Calculated properties

rutile titania (P42/mnm), at 6 GPa by DFT-PBEsol → calculated E_gap 1.8 eV [lab value: TiO2 (rutile, P42/mnm) at ambient pressure: band gap = 3.03 eV (direct forbidden)]